Simulation summary

Compound; Symmetry; Case; Method; Remark; Result
glassy Zr2Al2O7; -; reaction Zr-O + HBr → Zr-Br + H-O of one molecule with one Zr-O bond, lowest obtained in a survey of bonds of the same type; rev-vdW-DF2 on r2SCAN+rVV10 geometries; "the same calculation in r2SCAN+rVV10 missed its lab check on reaction energies; a learned potential made the glass; the search is unsure in glasses with a metal; the attacked bond doesn't fully break"; reaction energy ΔE referenced to the isolated molecule and the bare glass, negative if favorable 0.25 eV
adsorbate-free Ir (111) facet; -; I atom (bonded to H, and to Ir of the surface) of intact adsorbed HI, adsorbed at a surface density of 0.98 × 10¹⁴ per cm²; r2SCAN on r2SCAN+rVV10 geometries; at best metastable, as a reacted form is lower; "Bader charge on I in the ground state 0.28 e; Bader charge of I with the core hole (hole charge included) 0.40 e; Bader electron gain ΔN of the adsorbate in response to core ionization (overestimates the transferred charge) 0.77"
adsorbate-free Ta (110) facet; -; "N atom (in NH2; bonded to 2 H, and to 3 Ta of the surface) of the adsorbed product of the step NH3 → NH2* + H* (NH3 dissociates at a bond to H), adsorbed at a surface density of 0.81 × 10¹⁴ per cm²"; PBEsol ΔSCF on r2SCAN+rVV10 geometries; "not checked against measurements; the product may have lower forms"; XPS chemical shift of N 1s vs. N bonded to 3 H in NH3(g) (adsorbate-free surface work function added) -1.99 eV
wurtzite GaN; P63mc; Co on Ga's site, charge +1, spin 5/2, about C3v symmetry, nucleus: Ga with 4 N at 1.94 to 1.95 Å, 4.51 Å from the atom with the most spin, mean of 3 alike; DD-PBE0 on HSE06 geometries; -; "⁶⁹Ga quadrupole coupling constant -2.24 MHz; integrated spin magnetization in the atom's Voronoi volume 0.000 electrons"
baddeleyite-type hafnium oxide; -; complex of Nb incorporated on the Hf sublattice and Y incorporated on the Hf sublattice (Nb_Hf–Y_Hf), charge +1, spin 1/2, about C1 symmetry, nucleus: O with 3 Hf at 2.03 to 2.16 Å, 2.74 Å from the atom with the most spin; HSE; -; local p-channel spin population (PAW-sphere projection) 0.054 electrons
reaction NiCp2* → Ni(Cp)* + (Cp)* on Ni/Si-terminated NiSi(111) precovered with 7.8 Ni per nm²; -; simulation cell of 1.54 nm² in the surface plane; rev-vdW-DF2; this method missed its lab check on clean surfaces' barriers; E_TS − E(gas-phase reactant) -3.28 eV
α-cristobalite SiO2(101) with a single-silanol density of 4.9 nm⁻²; -; band of the O-H stretch of hydrogen-bonded OH bonded to Si (one mode per cell) at the reacting site after the step O-SiMe3* + MoO2Cl2 → O-MoO2Cl* + SiMe3Cl (earlier: SiMe3(NMe2) binds at O-H and loses NMe2 as HNMe2), lateral cell size 1.6 nm²; r2SCAN+rVV10; the product may have lower forms; "mean internuclear distance r of the bonds taking part in the stretch 0.973 angstrom; Cartesian interatomic force constant along the bond 43.8 eV/Å²; H···O hydrogen bond distance 1.83 angstrom"
aqueous cleavage of the Si-C bond of SiF3-CH=CH2 (a cluster model of a low-k film, as made or after a plasma) by water; -; in neat water with 3 additional explicit waters, associative route; LC-ωPBE-D3(BJ)/SMD//B3LYP-D4; "this method missed its lab check; the change with temperature is unreliable"; "log₁₀(k_TST/s⁻¹) per bond (pure H₂O, 80 °C) -5.5; log₁₀(k_TST/s⁻¹) per bond (pure H₂O, 160 °C) -3.7"
a-In-Ga-O (cation ratio In:Ga = 2:1); -; O atom (neighbours In at 2.06 Å (which has 6 O), In at 2.09 Å (5 O), In at 2.12 Å (6 O), In at 2.36 Å (6 O)), pristine structure from quench run 4; HSE06 ΔSCF on r2SCAN geometries; "not checked against measurements; a learned potential made the glass"; ΔBE(O 1s) relative to the O mean in the defect-free film -0.07 eV
a-InGaZnO4 model prepared by cooling at 270 K/ps; -; "O atom (bonded to 3 In and 1 Zn; to 4 In and 1 Zn without the defect; 3.64 Å from the defect) at interstitial H (charge -1; as a hydroxyl; nearest metals Zn at 2.3 Å, Zn at 2.4 Å, In at 3.0 Å, Ga at 3.0 Å and In at 3.0 Å)"; HSE06 on r2SCAN geometries; "such values missed their lab check; a learned potential made the glass; metals trap two of the electrons, and in HSE06 such forms are almost never as stable as charge +1"; electric quadrupole coupling constant C_Q of the O-17 nucleus 4.42 MHz
a-In-Zn-O (cation ratio In:Zn = 1:1); -; "O atom (bonded to 3 In; 3.55 Å from the defect) at an O vacancy (charge +2; the missing O was bonded to 4 In; nearest metals In at 2.2 Å, In at 2.3 Å, In at 2.4 Å, In at 2.8 Å and Zn at 3.2 Å)"; LAK on r2SCAN geometries; "such values missed their lab check; a learned potential made the glass"; electric quadrupole coupling constant C_Q of the O-17 nucleus 4.23 MHz
an extra Sb atom in amorphous sp²-bonded BN; -; charge 0, mean over cells' lowest sites; PBEsol on r2SCAN geometries; "not checked against measurements; the glass is a bond-switching model; the guest binds to a flaw of the glass in some cells; the glass settled further in some cells"; "incorporation energy with respect to bulk Sb 1.05 eV; solution energy (atomic Sb reference) -2.05 eV"
amorphous 2:1:3 indium-gallium-zinc oxide; -; "O atom (bonded to 3 In and 1 Zn; 3.17 Å from the defect) at an O vacancy holding two H (charge +2; as one H on metal and a hydroxyl; the missing O was bonded to 2 In and 2 Zn; nearest metals In at 2.1 Å, In at 2.2 Å, Zn at 2.6 Å, Zn at 3.1 Å and Zn at 3.2 Å)"; HSE06 on r2SCAN geometries; "such values missed their lab check; a learned potential made the glass"; electric quadrupole coupling constant C_Q of the O-17 nucleus 2.21 MHz
interstitially incorporated Sb in amorphous TaB2; -; starting positions at the largest voids, after relaxation, mean over sites; PBEsol on r2SCAN geometries; "not checked against measurements; a learned potential made the glass"; incorporation energy with respect to bulk Sb 3.36 eV
a-In-Zn-O (cation ratio In:Zn = 1:3); -; "O atom (bonded to 1 In and 3 Zn; 3.08 Å from the defect) at interstitial H (charge +1; as a hydroxyl; nearest metals Zn at 2.3 Å, In at 2.5 Å, In at 2.5 Å, In at 2.7 Å and In at 2.8 Å)"; r²SCAN; "not checked against measurements; a learned potential made the glass; without the cell's charged background, about 0.2 eV higher per unit of positive charge; with the core hole its sign may differ"; "ΔE_B(O 1s, initial state) with respect to the pristine-film O average 0.02 eV; initial-state contribution to the O 1s binding energy shift, referenced to the same atom with no defect present 0.07 eV"
AlSb(110) clean surface; -; neutral Si atom on Al's site, 1.61 nm² slab cell; r2SCAN+rVV10; this method missed its lab check; "segregation energy from the 6th layer to the outermost layer, negative when segregation is favoured -0.75 eV; ΔE_seg(L6→L2), negative for favourable segregation -0.36 eV; energy change on moving the atom from the sixth layer to the third layer -0.34 eV; fourth-layer segregation energy, referenced to the sixth layer, negative if favourable -0.18 eV"
an adlayer of atomic N on Al/Cu-terminated θ-CuAl2(101); -; 1.41 nm² cell; rev-vdW-DF2; "the surface itself rearranges; lies above a mixture of thinner and denser layers in rev-vdW-DF2"; "work function at an adsorbate density of 8.5 nm⁻² 4.54 eV; average Bader charge per adsorbate at a coverage of 8.5 nm⁻² -2.16 e"
H-terminated Si0.5Ge0.5(100)-(2×1) with one H per dimer atom; -; etch step (*Ge)2(*SiH)Ge• + COF2(g) → (*Ge)2(*SiH)GeF + COF(g) (the dangling bond taking F from COF2), periodic slab with a lateral area of 1.22 nm²; transition-state theory on HSE06-D3(BJ)//r2SCAN+rVV10 with a ωB97M-V cluster correction; "r2SCAN+rVV10 missed its lab check on barriers; one random arrangement of the alloy; semilocal DFT tends to lower or remove radicals' barriers"; "log10(r/s⁻¹) for barrier crossing per vacant site from the gas at 1 Torr and 25 °C -21.5; log10(r/s⁻¹) for barrier crossing per vacant site from the gas at 1 Torr and 250 °C -11.1; log10(r/s⁻¹) for barrier crossing per vacant site from the gas at 1 Torr and 600 °C -5.3; log10(k/s⁻¹) for barrier crossing from the adsorbed state at 25 °C -14.0; log10(k/s⁻¹) for barrier crossing from the adsorbed state at 250 °C -2.6"
MgZnO2:Ga (space group Pmc2₁) with Ga substituting 12.5% of Zn, [Ga_Zn] = 2.6×10²¹ cm⁻³; -; atomically ordered alloy, neutral dopants on a regular lattice, r2SCAN cell of the dopant-free crystal, SOC off; LAK on r2SCAN geometries; the same calculation in HSE06 missed its lab check; calculated change in E_g with doping (host-like valence edge to host-like conduction edge) -0.079 eV
gaseous Cu(Me-amd)2; -; name: bis(N,N'-dimethylacetamidinato)copper; G0W0@ωB97X-D3(BJ)//ωB97X-D3(BJ); not checked against measurements; "electron binding energy of occupied level 7, numbered downward from the highest with degenerate levels taken together 10.0 eV; electron binding energy of occupied level 8, numbered downward from the highest with degenerate levels taken together 10.2 eV; electron binding energy of occupied level 9, numbered downward from the highest with degenerate levels taken together 10.4 eV; electron binding energy of occupied level 10, numbered downward from the highest with degenerate levels taken together 10.5 eV; electron binding energy of occupied level 11, numbered downward from the highest with degenerate levels taken together 10.6 eV; electron binding energy of occupied level 12, numbered downward from the highest with degenerate levels taken together 10.8 eV"
Sc,P co-doped antipolar orthorhombic Pbca HfO2 with 9.38% Sc and 9.38% P on the cation sites; -; zero stress, one Hf26Sc3P3O64 special quasirandom structure (SQS); r²SCAN; not checked against measurements; energy above the polar orthorhombic phase (Pca2_1) 15.1 meV per formula unit
orthorhombic titanium monosilicide; No. 62; Nb diffusion by exchange with a vacancy, substituting for Ti, with an Ti vacancy partner, cell setting b < c < a; PBEsol on r2SCAN geometries; not checked against measurements; binding energy of the solute–vacancy pair (positive values mean binding) 0.11 eV
amorphous Al2O3 with 7.2 F per nm²; -; "surface Al atom (bonded to F and 3 O, and to C of the adsorbate; 1.4 Å below the adsorbate-free surface's top heavy atom) beside intact adsorbed GaEt3, coverage 0.90 per nm²"; HSE06 ΔSCF on r2SCAN+rVV10 geometries; "its lab check passed, but had no case like this; one small patch, and a learned potential made the glass; the surface is metastable, as it has a lower form; a bond of the surface opens"; Al 2p3/2 relative binding energy (substrate line set to zero) 0.49 eV
tetragonal niobium phosphide; No. 109; freestanding 1.75 nm (112) film, 16-atomic-layer slab, asymmetrically terminated, topmost layer Nb, 300 K, J ∥ [1-10]; PBEsol on rescaled r2SCAN geometries; "not checked against measurements; functionals differ widely on its moments"; "ballistic conductance per unit width for a Fermi level shift of -0.2 eV 3.88 G₀/nm; ballistic conductance per unit width for a Fermi level shift of -0.1 eV 3.67 G₀/nm; ballistic conductance per unit width for a Fermi level shift of +0.1 eV 3.82 G₀/nm; ballistic conductance per unit width for a Fermi level shift of +0.2 eV 4.41 G₀/nm"
the product complex of the gas-phase silylation Sc(N(CH3)2)3 + Si2H6 → Sc(N(CH3)2)2(SiH3) + SiH3N(CH3)2; -; singlet; ωB97X-D3(BJ); -; "Sc–N separation for the bond that undergoes scission in the reaction 2.28 angstrom; Mayer bond order of the Sc–N bond broken in the reaction 0.33; length of the Si-Si bond cleaved in the reaction 5.29 angstrom; MBO(Si–Si), bond broken by the reaction 0.00; distance between the Sc and Si atoms that become bonded in the reaction 2.76 angstrom; Mayer bond index of the Sc-Si bond that the reaction creates 0.82"
glassy SrTiO3; -; reaction Ti-O + HCl → Ti-Cl + H-O of one molecule with one Ti-O bond, one typical site, d(Ti–O) = 1.83 Å, ∠Ti–O–X = 90°, 94° and 129° to this bond, attacked Ti coordination 5 O, leaving O coordination 2 Ti + 2 Sr; r2SCAN+rVV10; "this method missed its lab check on reaction energies; a learned potential made the glass; other bonds change too; the search is unsure in glasses with a metal; the molecule falls apart with no barrier; the attacked bond doesn't fully break"; "Gibbs free energy of reaction at 25 °C with each gas at 1 bar 0.75 eV; Gibbs free energy of reaction at 400 °C with each gas at 1 bar 1.36 eV; Gibbs free energy of reaction at 900 °C with each gas at 1 bar 2.16 eV"
fluorinated anatase TiO2(101), with 5.2 terminal F and 5.2 bridging F per nm²; -; recoil ejection of O from the surface, kick along the outward normal to the O atom, which has 3 O-Ti bonds to the surface and lies 1.99 Å below the highest atom, 1.16 nm² cell at 0 K; r2SCAN molecular dynamics; "not checked against measurements; from the kinematics of one elastic head-on hit from behind, so not a sputtering threshold"; "min. He ion impact energy for threshold recoil 17.7 eV; min. Ne ion impact energy for threshold recoil 11.5 eV; min. Ar ion impact energy for threshold recoil 13.9 eV; min. Kr ion impact energy for threshold recoil 21.1 eV; min. Xe ion impact energy for threshold recoil 29.3 eV; min. e-beam energy for threshold recoil 76.9 keV"
Pt; Fm-3m; Br trapped at a vacancy; r²SCAN; "not checked against measurements; run without spin, though r2SCAN would give the crystal moments; the small cell strains the interstitial, raising its energy"; "log10 of the vacancy concentration per host atom required to trap 50% of the Br at 100 °C -62.3; log10 of the vacancy concentration per host atom required to trap 50% of the Br at 400 °C -35.3; log10 of the vacancy concentration per host atom required to trap 50% of the Br at 800 °C -22.8"
Hf0.5Zr0.5O2:Mg (Pca2₁, 3.12% cation-site substitution, 1.56% of O sites vacant for charge balance); -; (001) thin film, in-plane biaxial strain +3%, one Zr16Hf15MgO63 quasirandom supercell, homogeneous ferroelectric switching with the path passing through the tetragonal polymorph; GGA-PBEsol; "not checked against measurements; the tetragonal structure is no minimum here, so the path may pass by others"; "ΔE between final and initial polarization states, E_final − E_initial, with dopants kept on their original sites 8.7 meV per formula unit; P_s along c (ΔP/2) 38.5 μC/cm2"
Si2H6* scission to SiH3SiH2* + H* on Si-terminated RhSi (011) (MnP structure type, axis convention b < a < c) precovered by 10.1 F nm⁻²; -; simulation cell of 1.58 nm² in the surface plane; rev-vdW-DF2; "the layer has a lower arrangement that the search missed; the surface itself rearranges; the layer rearranges into a lower form than its reference; may include a further rebuilding of the surface; the barrier may be too low, as DFT didn't follow the whole path"; "silicon-hydrogen distance in the activated complex (bond being broken) 1.76 angstrom; transition-state imaginary-mode wavenumber with immobile slab atoms, sign dropped 85 cm⁻¹; transition-state net Bader charge of the adsorbate 0.28 e; zero-point energy contribution to the forward activation barrier -0.04 eV"
4H-silicon carbide; No. 186; complex of P incorporated on the C sublattice and P incorporated on the Si sublattice (P_C–P_Si), 4H polytype, charge 0, Cs symmetry, local vibrational mode: the 3rd highest of 3, mostly of atoms other than the defect's P, in a phonon gap; r²SCAN; its lab check passed, but had no case like this; harmonic wavenumber 706 cm⁻¹
ScAl; Pm-3m; free-standing 1.01 nm diameter [110] nanowire, 20 atoms per repeat, as Al10Sc10; PBEsol on rescaled r2SCAN geometries; not checked against measurements; "per-atom excess energy E_exc vs. bulk (0 K) 0.782 eV/atom; (E − E_bulk)/A at 0 K (A the nominal surface area) 1.68 J m-2"